Simulation summary

Task: estimate the RPA+rSE@PBEsol//r2SCAN+rVV10 result for AlMe3 on H-terminated Ge(100)-(2×1) with one H per dimer atom (coverage 0.78 per nm², intact) (remark: not checked against measurements; counts from the monomer, though the vapour can be largely dimers).
Answer: E_ads (negative for stable adsorption) -0.60 eV

Q: What does rev-vdW-DF2 with HSE06 band edges give for a N substitutional on Te (N(Te)) in ZnTe (zinc telluride) [F-43m, no. 216] (with the pure elements as reservoirs) (remark: not checked against measurements)?
A: The formation energy with the Fermi level at midgap is 1.23 eV and the most stable charge state with the Fermi level at midgap is -1 e.

Task: estimate the ωB97X-D3(BJ) result for gaseous RuH2(PF3)4⁻ (doublet, anion of: dihydridotetrakis(trifluorophosphine)ruthenium).
Answer: minimum P-Ru-P angle 93 ° and largest P–Ru–P bond angle 158 °

Task: estimate the scalar-relativistic r2SCAN result for the isolated neutral Ga–Ta diatomic system (lowest electronic state found, spin-unrestricted).
Answer: number of excess majority-spin electrons at a distance of 0.8 Å 2, number of excess majority-spin electrons at a distance of 0.9 Å 2, number of excess majority-spin electrons at a distance of 1 Å 2, number of excess majority-spin electrons at a distance of 1.1 Å 2, number of excess majority-spin electrons at a distance of 1.2 Å 2 and number of excess majority-spin electrons at a distance of 1.3 Å 2

Task: estimate the B2GP-PLYP-D3(BJ)//ωB97X-D3(BJ) result for Cl⁻ production by DEA to gas-phase MoF2Cl4 with MoF2Cl3 as the neutral fragment (remark: not checked against measurements).
Answer: thermodynamic energy threshold E_thr at 0 K -1.79 eV

Task: estimate the r2SCAN ΔSCF on r2SCAN+rVV10 geometries result for an F atom (bonded to Xe; accepting an H bond from O) of intact adsorbed XeF2 on amorphous HfO2 with 6.7 OH groups/nm² (coverage 0.84 per nm²) (remark: its lab check passed, but had no case like this; one small patch, and a learned potential made the glass; at best metastable, as a reacted form is lower; less sure, as electrons probably drifted into a level that the hole pulls down).
Answer: fluorine 1s ionisation energy referred to the adsorbate-free surface's vacuum level after calibration against a single measured line 690.03 eV

Q: What does rev-vdW-DF2 with spin-orbit coupling give for 3L-MoS2 with AbA/CaC/AbA stacking order (sites lettered from the bottom, anions in capitals, doped by two symmetric gates, carriers at 300 K, atoms held fixed) (remark: not checked against measurements)?
A: The carrier fraction in layer 1 (counted from the bottom) at 1×10¹³ cm⁻² electron doping is 0.24, the carrier fraction in layer 2 (counted from the bottom) at 1×10¹³ cm⁻² electron doping is 0.53, the carrier fraction in layer 3 (counted from the bottom) at 1×10¹³ cm⁻² electron doping is 0.24, the carrier fraction in layer 1 (counted from the bottom) at 3×10¹³ cm⁻² electron doping is 0.27, the carrier fraction in layer 2 (counted from the bottom) at 3×10¹³ cm⁻² electron doping is 0.46 and the carrier fraction in layer 3 (counted from the bottom) at 3×10¹³ cm⁻² electron doping is 0.27.

Task: estimate the LAK + Boltzmann transport with a constant relaxation time result for BaAl2Ge2 [I4/mmm, no. 139] (r2SCAN structure) (remark: the same calculation in r2SCAN missed its lab check on Hall coefficients for a constant mean free path).
Answer: ordinary Hall effect (OHE) coefficient in a weak a-axis magnetic field at 295 K (negative for electrons) 5.84 ×10⁻¹⁰ m³/C, low-field ordinary Hall coefficient RH at 295 K for B ∥ c 3.04 ×10⁻¹⁰ m³/C and ordinary Hall coefficient R0 in the weak-field limit at 295 K, averaged over directions (negative for electron-like carriers) 4.90 ×10⁻¹⁰ m³/C

Task: estimate the LC-ωPBE result for a Si dangling bond (Si₂O back-bonds) near the interface of SiO2 with Si0.75Ge0.25(001) strained to the Si lattice (0.7 Å into the Si0.75Ge0.25 from interface 2, total charge 0, reaction: Si• + H2 → Si-H + H) (remark: one path at one site in one model; the released atom ends up bonded, not free; the same calculation in HSE06 missed its lab check).
Answer: energy of the initial state with respect to the neutral dangling bond plus free H2 0.57 eV, ETS − E(DB⁰) − E(H2, gas) 1.33 eV, EFS − E(DB⁰) − E(H2, gas) 0.61 eV and reaction energy from isolated reactants to isolated products 1.09 eV

Task: estimate the rev-vdW-DF2 result for Mo–PF bond cleavage in adsorbed Mo(PF), giving Mo* + PF*, on Mo(110).
Answer: dTS(Mo-P), breaking bond 4.17 Å, rigid-slab imaginary frequency at the first-order saddle point, given as a positive number 105 cm⁻¹, Q_ads^TS (Bader, net) -0.69 e and zero-point energy contribution to the forward activation barrier 0.00 eV

Task: estimate the HSE06 result for a Ca substitutional on Ga (Ca(Ga)) in monoclinic gallia (octahedral Ga site, charge -1).
Answer: distance between Ca and its nearest O neighbour 2.16 Å, radial force constant of the shortest Ca–O pair 7.0 eV/Å², 2nd to 3rd shortest Ca–O interatomic distance 2.19 Å, Ca–O stretching force constant for the 2nd to 3rd nearest O atoms 6.1 eV/Å², Ca–O distance (4th nearest O atom) 2.27 Å and bond-stretching force constant k between Ca and its 4th closest O atom 4.0 eV/Å²

Q: What does HSE06 + Boltzmann transport with a constant mean free path give for SrAu2Ge2 [I4/mmm, no. 139] (r2SCAN structure) (remark: the same calculation in r2SCAN missed its lab check)?
A: The ordinary Hall effect (OHE) coefficient in a weak a-axis magnetic field at 295 K (negative for electrons) is 1.41 ×10⁻¹⁰ m³/C, the low-field ordinary Hall coefficient RH at 295 K for B ∥ c is -1.13 ×10⁻¹⁰ m³/C and the ordinary Hall coefficient R0 in the weak-field limit at 295 K, averaged over directions (negative for electron-like carriers) is 0.565 ×10⁻¹⁰ m³/C.

Q: What does scalar-relativistic r2SCAN give for the isolated neutral Ni–W diatomic system (lowest electronic state found, spin-unrestricted)?
A: The ⟨S²⟩ at 0.8 Å is 6.02, the ⟨S²⟩ at 0.9 Å is 6.02, the ⟨S²⟩ at 1 Å is 6.03, the ⟨S²⟩ at 1.1 Å is 6.06, the ⟨S²⟩ at 1.2 Å is 6.08 and the ⟨S²⟩ at 1.3 Å is 6.06.

Q: What does HSE06-D3(BJ)//r2SCAN+rVV10 give for the reaction O-H* + O-Hf(OH)3* → (O)2Hf(OH)2* + H2O (condensation; following O-H* + HfCl4 → O-HfCl3* + HCl and then O-HfCl3* + H2O → O-HfCl2(OH)* + HCl and then O-HfCl2(OH)* + H2O → O-HfCl(OH)2* + HCl and then O-HfCl(OH)2* + H2O → O-Hf(OH)3* + HCl; the grafted Hf is bonded to one O and two OH of the surface) on hydroxylated α-Al2O3(0001) surface (15.3 bridging OH nm⁻²) (1.37 nm² cell) (remark: not checked against measurements)?
A: The E_act is 0.66 eV, the Ea,rev (from adsorbed products) is 0.37 eV and the energetic span δE, max(Ej − Ei) with state j after state i, desorption included is 1.62 eV.

Q: What does PBEsol on rescaled r2SCAN geometries give for an extra O atom in amorphous Al60Ti40 (in one cell, at the highest saddle of the easiest endless path, with nearby atoms Al 1.83, Ti 1.91, Ti 1.98, Al 2.00 Å away, without zero-point energy) (remark: not checked against measurements; for H in metallic glasses such barriers are mostly above the measured ones; a learned potential made the glass)?
A: The Ea per atom for permeation from triplet O2(g) is -2.96 eV and the diffusivity activation energy (Ea) is 2.07 eV.

Task: estimate the DD-PBE0 on HSE06 geometries result for a C interstitial neighboring a C interstitial (C(i)–C(i)) in diamond (carbon) (charge -1, spin 1/2, about C1 symmetry, nucleus: C with 4 C at 1.50 to 1.55 Å, 2.54 Å from the atom with the most spin).
Answer: ¹³C Fermi contact term a 29.1 MHz, b(¹³C) (where A∥ = a + 2b) 2.56 MHz and Voronoi spin population of the atom 0.023 electrons